DFT results

With DFT-PBEsol, we obtain for rhodium on the cobalt site in Ag1 Co1 F4 in #10 (1 in 4) a lattice constant a of 5.161 Å, a lattice constant b of 3.123 Å, a lattice constant c of 5.094 Å, a mean distance from the doped site to its 6 nearest neighbours of 1.973 Å and a change in volume per atom of 1.232 %. With DFT (LDA), we obtain for the Rh1 Ti2 W1 (110) surface in #123 (4.4 Å film) a density of states within about 0.2 eV of the Fermi level of 1.444 states/eV per atom.